Computed values

a-Ga₂₇Si₁₉Sb₈Te₄₆
functional: r²SCAN+rVV10
remark: a learned potential made the glass; this method failed its lab check; its conductivities tend to be low
AF thermal conductivity at 100 K: 0.145 W/m·K
AF thermal conductivity at 150 K: 0.152 W/m·K
AF thermal conductivity at 200 K: 0.155 W/m·K
AF thermal conductivity at 250 K: 0.157 W/m·K
AF thermal conductivity at 400 K: 0.158 W/m·K
AF thermal conductivity at 500 K: 0.159 W/m·K

amorphous Ta52Ti21Ge20Hf7 oxide
functional: r²SCAN+rVV10
remark: a learned potential made the glass; this method failed its lab check; its conductivities tend to be low
AF thermal conductivity at 600 K: 0.824 W/m·K

a-Si₇₄H₂₆ (mass density 1.986 g cm⁻³)
functional: r²SCAN+rVV10
remark: a learned potential made the glass; this method failed its lab check; its conductivities tend to be low
AF thermal conductivity at 100 K: 0.335 W/m·K
AF thermal conductivity at 150 K: 0.429 W/m·K
AF thermal conductivity at 200 K: 0.485 W/m·K
AF thermal conductivity at 250 K: 0.519 W/m·K
AF thermal conductivity at 400 K: 0.565 W/m·K
AF thermal conductivity at 500 K: 0.578 W/m·K

a-Sb₅₇Te₂₈Se₁₅
functional: r²SCAN+rVV10
remark: a learned potential made the glass; this method failed its lab check; its conductivities tend to be low
AF thermal conductivity at 100 K: 0.153 W/m·K
AF thermal conductivity at 150 K: 0.159 W/m·K
AF thermal conductivity at 200 K: 0.162 W/m·K
AF thermal conductivity at 250 K: 0.163 W/m·K
AF thermal conductivity at 400 K: 0.164 W/m·K
AF thermal conductivity at 500 K: 0.165 W/m·K

a-Si₈₉B₁₁ (mass density 2.244 g cm⁻³)
functional: r²SCAN+rVV10
remark: a learned potential made the glass; this method failed its lab check; its conductivities tend to be low
AF thermal conductivity at 600 K: 0.823 W/m·K

amorphous 63.3SnO₂·11.1In₂O₃·15.6SiO₂·10ZnO
functional: r²SCAN+rVV10
remark: a learned potential made the glass; this method failed its lab check; its conductivities tend to be low
AF thermal conductivity at 100 K: 0.412 W/m·K
AF thermal conductivity at 150 K: 0.539 W/m·K
AF thermal conductivity at 200 K: 0.625 W/m·K
AF thermal conductivity at 250 K: 0.684 W/m·K
AF thermal conductivity at 400 K: 0.777 W/m·K
AF thermal conductivity at 500 K: 0.805 W/m·K

a-As₄₀Se₆₀
functional: r²SCAN+rVV10
remark: a learned potential made the glass; this method failed its lab check; its conductivities tend to be low
AF thermal conductivity at 100 K: 0.132 W/m·K
AF thermal conductivity at 150 K: 0.141 W/m·K
AF thermal conductivity at 200 K: 0.146 W/m·K
AF thermal conductivity at 250 K: 0.148 W/m·K
AF thermal conductivity at 400 K: 0.150 W/m·K
AF thermal conductivity at 500 K: 0.151 W/m·K

a-Ge₃₈Se₅₄S₈
functional: r²SCAN+rVV10
remark: a learned potential made the glass; this method failed its lab check; its conductivities tend to be low
AF thermal conductivity at 600 K: 0.181 W/m·K

a-SiO₁.₆₀₇N₀.₂₆₂
functional: r²SCAN+rVV10
remark: a learned potential made the glass; the cells have voids; this method failed its lab check; its conductivities tend to be low
AF thermal conductivity at 600 K: 1.21 W/m·K

a-Si₇₀B₁₃C₁₇ (mass density 2.531 g cm⁻³)
functional: r²SCAN+rVV10
remark: a learned potential made the glass; this method failed its lab check; its conductivities tend to be low
AF thermal conductivity at 600 K: 0.876 W/m·K

amorphous Ge32Sb26Te28Se14
functional: r²SCAN+rVV10
remark: a learned potential made the glass; this method failed its lab check; its conductivities tend to be low
AF thermal conductivity at 600 K: 0.161 W/m·K

a-Hf₀.₆₂Si₀.₃₈O₁.₀₆₃N₀.₆₂₄
functional: r²SCAN+rVV10
remark: a learned potential made the glass; this method failed its lab check; its conductivities tend to be low
AF thermal conductivity at 600 K: 0.825 W/m·K